Computed values

The Cl_Ni–O_Ni pair (with O off-center) in nickel monoaluminide (space group Pm-3m, no. 221) (CsCl-type, supercell with 108 lattice sites, 5.27 Å apart after relaxation, sites 4.96 Å apart in the perfect lattice, no host neighbours in common, O next to 4 Al and 1 Ni atoms) was studied in r2SCAN meta-GGA, where its nearest O–Al separation equals 1.97 angstrom and its off-centre shift of oxygen relative to its lattice site equals 1.14 angstrom.